Computed values

Within rev-vdW-DF2, the band of the antisymmetric Si-O stretch of O bonded to two Si (mixed with the rock of CH3 bonded to N; antisymmetric N-C stretch of CH3 bonded to N; one mode per cell) at the reacting site after the step O-H* + SiMe2(NMe2)2 → O-SiMe(NMe2)2* + CH4 on amorphous SiO2 with 4.1 OH per nm² (1.5 nm² cell) (remark: not checked against measurements; one small patch, and a learned potential made the glass; the product may have lower forms) is found to have an infrared intensity (per cell, field normal to the surface) of 8.8 km/mol.